Simulation summary

DFT (LDA) run on Hf3ZrCN3 (Pm-3m) finished: bulk modulus B = 294 GPa
EAM (force field) run on Ti3AuAl2 (P4/mmm) finished: bulk modulus B = 66 GPa
DFT-PBEsol run on Al3PAs2 (I-4m2) finished: bulk modulus B = 77 GPa
PET-OMAD-S (machine-learned potential) run on Sc2RuP (Amm2) (remark: doubtful: it relaxed to a cell whose proportions differ from the given one's by over 8%) finished: bulk modulus B = 116 GPa
DFT-PBEsol run on MgPt2Ga (I4/mmm) finished: bulk modulus B = 172 GPa
SevenNet-0 (machine-learned potential) run on Ta4C3O (Pm-3m) finished: bulk modulus B = 308 GPa
DFT-PBEsol run on VNiSi (P63/mmc) finished: bulk modulus B = 219 GPa
PET-OMAD-S (machine-learned potential) run on In3Ga (Pm-3m) finished: bulk modulus B = 46 GPa